In2Al2NAs3 (space group Amm2), neutral In vacancy (next to 2 As and 2 N), 32-atom cell, from the pure elements / HSE06 (remark: doubtful: it includes the strain energy of another functional's geometry) / defect formation energy 2.53 eV
GaAl7N8 (space group Amm2), neutral Ga-on-Al antisite (site 5 of 5), 64-atom cell, from the pure elements / PBEsol (remark: doubtful: the cell isn't fully relaxed) / defect formation energy 2.27 eV
trigonal GaBa6Sb2 (space group P31m), neutral interstitial H, 27-atom cell, from the pure elements / PET-OMat-S (machine-learned potential) / defect formation energy -0.56 eV
kingstonite (Rh3S4), neutral vacant Rh site (site 2 of 4), 42-atom cell, S-rich / r2SCAN / defect formation energy 1.89 eV
monoclinic In6Ag6Ba (space group C2/m), neutral Ba antisite on the In site (site 3 of 3), 26-atom cell, from the pure elements / SOGGA (remark: doubtful: it includes the strain energy of another functional's geometry) / defect formation energy 0.54 eV
monoclinic ordered Cd0.6Hg0.4Se (space group Cm), neutral vacant Se site (site 3 of 3), 30-atom cell, from the pure elements / PBEsol / defect formation energy 2.01 eV
ScAlN2 (space group R3m), neutral Sc vacancy (site 1 of 2), 32-atom cell, from the pure elements / SevenNet-l3i5 (machine-learned potential) / defect formation energy 8.85 eV
tetragonal Al9NbTi2 (space group I4/mmm), neutral vacant Ti site, 48-atom cell, from the pure elements / PBEsol / defect formation energy 2.65 eV
In8P3AsSb4 (space group Pm), neutral In vacancy (site 3 of 8), 32-atom cell, from the pure elements / MACE-MPA-0+D3(BJ) (machine-learned potential) / defect formation energy 1.59 eV
orthorhombic AlGaCaS4 (space group Cmcm), neutral native S interstitial, 56-atom cell, from the pure elements / optB88-vdW (remark: doubtful: it includes the strain energy of another functional's geometry) / defect formation energy 1.04 eV
orthorhombic Pb3SrTe4 (space group Cmmm), neutral vacant Te site (next to 5 Pb and 1 Sr), 32-atom cell, from the pure elements / HSE06 (remark: doubtful: it includes the strain energy of another functional's geometry) / defect formation energy 2.65 eV
W2Mo3S9Se, neutral S vacancy (site 6 of 9) in a sheet, 30-atom cell, from the pure elements / r2SCAN+SOC (remark: doubtful: it includes the strain energy of another functional's geometry) / defect formation energy 2.95 eV